Calculated properties

An S atom (in C2H5S; bonded to C, and to Hf of the surface) of reacted EtSH (split into C2H5S (on Hf) and H (on O)) on bare amorphous HfO2 (coverage 0.84 per nm²) was studied in PBEsol ΔSCF on r2SCAN+rVV10 geometries (remark: its lab check passed, but had no case like this; one small patch, and a learned potential made the glass; other products may be lower), where its EB(S 2p3/2) (adsorbate-free surface E_vac = 0, calibrated to one experimental line) equals 166.57 eV.

Within HSE06 ΔSCF on r2SCAN+rVV10 geometries, an S atom (in F3S; bonded to 3 F, and to C of the surface) of reacted SF4 (split into CH3F3S (with CH3 from the slab, with no bond to the surface) and F (on Si)) on TMS-functionalized α-cristobalite SiO2(101) with 2.4 O-TMS and 2.4 OH per nm² (coverage 0.61 per nm²) (remark: its lab check passed, but had no case like this; one of several forms of this termination; other products may be lower) is found to have an EB(S 2p3/2) (adsorbate-free surface E_vac = 0, calibrated to one experimental line) of 173.62 eV.

Within PBEsol ΔSCF on r2SCAN+rVV10 geometries, an S atom (in C2H5S; bonded to C, and to Si of the surface) of reacted EtSH (split into C2H5S (on Si) and H (on C)) on 4H-SiC (11-20), clean (coverage 0.93 per nm²) (remark: its lab check passed, but had no case like this; other products may be lower) is found to have an EB(S 2p3/2) (adsorbate-free surface E_vac = 0, calibrated to one experimental line) of 167.10 eV.